CsCl-type CdLa (Pm-3m)
functional: PBEsol
bulk modulus: 50 GPa

trigonal Au$_4$Cd$_3$Nb$_2$ (P$\bar{3}$m1), in the unit cell of Zr$_2$Au$_4$Cd$_3$
functional: HSE06
density of states within about 0.2 eV of the Fermi level: 0.425 states/eV per atom

tetragonal CdMnS$_2$ (P$\bar{4}$m2), in the unit cell of MnCoS$_2$
functional: rMGGAC
net magnetic moment: 1.24 μB per atom

hexagonal AlGaHf$_6$ (P$\bar{6}$m2)
functional: BEEF-vdW
density of states within about 0.2 eV of the Fermi level: 0.778 states/eV per atom

rhombohedral AgINi$_2$O$_6$ (R3), (0001) biaxial strain, ε = +1%
functional: HISS
remark: not the ground state
net magnetic moment: 0.40 μB per atom

Ti2NbCo3 (Amm2)
functional: BEEF-vdW
density of states within about 0.2 eV of the Fermi level: 1.256 states/eV per atom
spin polarisation near the Fermi level: -32.49 %
largest spin moment on one atom: 1.201 μB

orthorhombic Ni$_3$Rh$_2$ (Immm)
functional: RPA@r²SCAN
remark: doubtful: it includes the strain energy of another functional's geometry
formation energy: 0.05 eV per atom

tetragonal Al$_3$CoCu$_8$Ti$_4$ (P4/mmm), under an applied pressure of 8 GPa
functional: r2SCAN
volume: 12.7 Å³ per atom

H4CrNBr3 (P63)
functional: PET-OMat-S (machine-learned potential)
volume: 18.2 Å³ per atom

trigonal MoN$_2$Ta$_3$ (P3m1), (0001) biaxial strain, ε = -1.5%
functional: optB88-vdW
density of states within about 0.2 eV of the Fermi level: 0.502 states/eV per atom

rhombohedral CuGaO$_6$Si$_2$ (R3), (0001) biaxial strain, ε = -1%
functional: PBEsol
mean electron effective mass: 0.36 electron masses

MoCu2B4 (Immm)
functional: PBEsol
volume: 8.8 Å³ per atom

orthorhombic AgCoCu$_4$Sn$_2$ (Pmm2)
functional: optPBE-vdW
volume: 15.4 Å³ per atom

tetragonal InPu$_2$Rh$_2$ (P4/mbm), +1.6% [100] uniaxial strain
functional: PBEsol
density of states within about 0.2 eV of the Fermi level: 2.723 states/eV per atom
spin polarisation near the Fermi level: 82.42 %
largest spin moment on one atom: 4.564 μB
energy relative to the unstrained cell: 1.111 meV/atom
uniaxial stress, positive in tension: 1.103 GPa

hexagonal Al$_3$NiY$_3$Zn$_2$ (P$\bar{6}$2m)
functional: LDA
theoretical band gap: 0.00 eV

orthorhombic NiOZr$_3$ (Cmcm), -1% [100] uniaxial strain
functional: EV93
density of states within about 0.2 eV of the Fermi level: 0.702 states/eV per atom

tetragonal BLiMgN$_2$ (I$\bar{4}$m2)
functional: PBEsol
mean electron effective mass: 0.48 electron masses

orthorhombic Ag$_6$Au$_2$Sb (Immm)
functional: PBEsol
shear modulus (Hill average): 29.05 GPa
Young's modulus (Hill average): 80.53 GPa
Poisson's ratio (Hill average): 0.386
longitudinal speed of sound in a polycrystal: 3.585 km/s
transverse speed of sound in a polycrystal: 1.544 km/s
elastic Debye temperature: 199.7 K

orthorhombic CSe$_2$ (Pbcn)
functional: evGW0@r²SCAN
theoretical band gap: 4.94 eV

Mg2SiSe4 (P-3m1)
functional: vdW-DF2
remark: doubtful: it includes the strain energy of another functional's geometry
formation energy: -0.90 eV per atom

trigonal Mo$_2$Se$_8$Zr (P$\bar{3}$m1)
functional: r²SCAN+D3(BJ)
formation energy: -0.37 eV per atom

tetragonal EuGa$_6$Ni (P4/mmm)
functional: HSE06
theoretical band gap: 0.00 eV

orthorhombic Ag$_2$MgSe$_4$Te (Cmmm)
functional: PET-OMAD-S (machine-learned potential)
energy relative to the Imma order with 46% unlike pairs: 103.7 meV/atom

Ir4Ni5Pt (Amm2)
functional: SOGGA11
density of states within about 0.2 eV of the Fermi level: 1.529 states/eV per atom
largest spin moment on one atom: 0.000 μB